TlSiTe3 (C2/m) by r2SCAN+rVV10 → lowest optical phonon at the zone centre (negative if imaginary) 21.30 cm⁻¹
orthorhombic CsTlCaBrI3 (Imm2) by MACE-MPA-0 (machine-learned potential) → lowest optical phonon at the zone centre (negative if imaginary) -25.99 cm⁻¹
hexagonal Nb-Ir-Co compound NbIrCo (P63/mmc), pressure: 12 GPa by HSE06 → lowest optical phonon at the zone centre (negative if imaginary) 134.0 cm⁻¹
monoclinic strontium calcium selenide (SrCa5Se6) (C2/m) by PET-OMat-S (machine-learned potential) → lowest optical phonon at the zone centre (negative if imaginary) 95.77 cm⁻¹, mean lattice thermal conductivity at 300 K 6.171 W/(m K), mean lattice thermal conductivity at 300 K with a single isotope of each element 6.395 W/(m K)
trigonal strontium titanium tin oxide (Sr3Ti2SnO9) (P-3m1), -2.4% strain applied along the [11-20] axis by r2SCAN → lowest optical phonon at the zone centre (negative if imaginary) 41.43 cm⁻¹, mean electronic relative permittivity 4.822, long-wavelength refractive index (mean over directions) 2.196
chalcopyrite cadmium silicon arsenide (I-42d), -1% isotropic strain within the (100) plane by r2SCAN → lowest optical phonon at the zone centre (negative if imaginary) 49.71 cm⁻¹
tetragonal Mo3HfCN3 (P4mm) by MACE-MPA-0 (machine-learned potential) → lowest optical phonon at the zone centre (negative if imaginary) -40.43 cm⁻¹
rhombohedral ordered MgAl0.5In1.5O4 (R-3m) by PBEsol → lowest optical phonon at the zone centre (negative if imaginary) 84.75 cm⁻¹, mean electronic relative permittivity 3.856, long-wavelength refractive index (mean over directions) 1.964, birefringence (extraordinary less ordinary index) -0.014